compound & space group & method & site-projected magnetic moment of Cu [μ_B] \\
\hline
tetragonal Ba10CuRu4O20 & I4/m & r2SCAN meta-GGA & 0.61 \\